First-principles data

| formula | system | method | remark | result |
|---|---|---|---|---|
| (0001)-oriented β-Si3N4 covered by OH and NH species at respective areal densities of 6.0 and 6.0 per nm² | etch step (*N)2(*NH)Si(OH) + H2O(g) → (*N)(*NH)Si(OH)2 + *NH (H2O breaking the Si-N back bond (to *N), with a neighbouring group of the surface as the proton's relay), 1.50 nm² surface cell | transition-state theory on RPBE//r2SCAN+rVV10 | r2SCAN+rVV10 missed its lab check on barriers; the saddle may be that of another motion; the surface is metastable, as it has a lower form | log10 of the rate of crossing the barrier in s⁻¹ (from the gas at 1 Torr, per free site, 25 °C) -31.5; log10 of the rate of crossing the barrier in s⁻¹ (from the gas at 1 Torr, per free site, 250 °C) -17.3; log10 of the rate of crossing the barrier in s⁻¹ (from the gas at 1 Torr, per free site, 600 °C) -9.7; log10 of the rate constant of crossing the barrier in s⁻¹ (from the adsorbed state, 25 °C) -23.6 |
| reaction of Ni(CH2CHCH2)2 gas with 17 O3 gas to form solid nickel, 6 CO2(g), 17 O2(g) and 5 H2O(g) | - | RPBE//rev-vdW-DF2 | this method missed its lab check, putting depositions too far uphill | electronic reaction energy -60.94 eV; reaction free energy with each gas at 1 bar (200 °C) -67.37 eV; reaction free energy with each gas at 1 bar (300 °C) -68.78 eV; reaction free energy with each gas at 1 bar (400 °C) -70.16 eV |